Computed values

NaLi3Zn2Cl8 (space group P2_1/m, no. 11) | r2SCAN+rVV10 | density ρ: 2.59 g/cc | ΔE vs. competing phases: 5 meV atom⁻¹ | crystal binding energy relative to isolated atoms: 3.25 eV/atom
Tl2BiBr5 (space group Pnma, no. 62) | r2SCAN+rVV10 | min. optical phonon freq.: 22 cm⁻¹ | frequency of the highest phonon mode: 161 cm⁻¹
Hg3BClF3 (space group Cm, no. 8) | r2SCAN+rVV10 | total magnetic moment per atom: 0.0 μB per atom
Rb2LiAlF6 (space group P-3m1) | r2SCAN | formation energy: -3.4 eV/atom
KNb2Cl11 (space group P-1, no. 2) | r2SCAN+rVV10 with independent particles and HSE06's gap | ion-clamped dielectric constant within the independent-particle approximation (IPA): 4.20 | Abbe no.: 10.6 | variation of the optical absorption onset with polarisation: 0.07 eV | theoretical maximum solar cell efficiency for a film 500 nm thick: 1.5 % | optical absorption coefficient α at 589 nm: 0.00 per μm
BaRu2Sb2 (space group I4/mmm, no. 139), compare: mixture | PBEsol | PBEsol equilibrium volume: 23.39 Å³/atom | PBEsol formation energy: -0.420 eV/atom
CsRb2LuF6 (space group P21/c) | r2SCAN (remark: without LO-TO splitting) | top zone-centre optical mode: 480 cm⁻¹
beta-ZrNI | r2SCAN, of the electrons alone, at long wavelengths | double refraction: 0.286 | index of refraction (n): 2.594
HoBi (space group Fm-3m, no. 225) | r2SCAN | density ρ: 10.05 g/cc | ΔE vs. competing phases: -287 meV atom⁻¹ | N(E_F): 0.11 per eV per atom
ScInS2 (space group R-3m, no. 166) | r2SCAN | density ρ: 4.10 g/cc | crystal binding energy relative to isolated atoms: 4.58 eV/atom
La2AsH3 (space group P-3m1), temperature: 300, bands: hse06, carriers: holes, doping: 19 | perturbation theory (r2SCAN) | electronic relative permittivity ε_el provided to AMSET: 9.6
K2ZnSn (space group Cmcm, no. 63) | HSE06 | theoretical minimum direct energy gap: 0.95 eV
La2Ni4GeP3 (space group P4mm, no. 99) | r2SCAN | formation energy: -1.0 eV/atom
Hf2ReSi2 (space group P4/mbm) | r2SCAN | formation energy: -0.8 eV/atom
TbNi2As2 (space group P4/nmm, no. 129) | PBEsol, at 300 K with vibrations | atomic volume at 300 K with phonon contributions (PBEsol): 15.75 Å³/atom
ScNb2B6 (space group P6/mmm) | r2SCAN | electron-phonon resistivity at 300 K: 9 μΩ cm